NaLiSe (P4/nmm) by vdW-DF-cx => volume 20.5 Å³/atom
AgZnInSe3 (P1, no. 1) by r²SCAN => volume 26.2 Å³/atom
CaNiC (P42/mmc, no. 131), with the lattice vectors of CaNiN by HSE => density of states within about 0.2 eV of the Fermi level 0.287 states/eV per atom, spin polarisation near the Fermi level 1.79 %, largest spin moment on one atom 0.106 μB
TaAu3 (P63/mmc) by GGA-PBEsol => phonon-limited resistivity at 300 K 64.2 μΩ cm
Ir2Rh3Al5 (P4/mmm) by GGA-PBEsol => elastic constant C33 352.8 GPa, elastic constant C44 128.0 GPa, Poisson's ratio (Hill average) 0.285, longitudinal speed of sound in a polycrystal 6.021 km/s, transverse speed of sound in a polycrystal 3.299 km/s, elastic Debye temperature 463.2 K
Hg2Zn4S3Se3 (P3m1, no. 156), uniaxial [0001] strain of -1% by r²SCAN => energy relative to the unstrained cell 0.683 meV/atom, uniaxial stress, positive in tension -0.939 GPa
SiSSe (Cc, no. 9) by PBE0 => highest zone-centre vibration of the computed cell 533.1 cm⁻¹
Hf2ZrAg (P4/mmm) by GGA-PBEsol (remark: without LO-TO splitting) => top optical phonon 187 cm-1
D03 Fe3Ga (Fm-3m, no. 225) by HSE (remark: doubtful) => lowest optical phonon at the zone centre (negative if imaginary) 192.4 cm⁻¹
Nb4TiCN4 (P-6m2, no. 187) by HSE => energy of formation -1.12 eV/atom
BaIr2Ru (R3m, no. 160) by r2SCAN+rVV10 => volume 23.7 Å³/atom
ordered SnSe0.5S0.5 (C2/m, no. 12) by PET-OMat-S (machine-learned potential) (remark: without LO-TO splitting) => top optical phonon 181 cm-1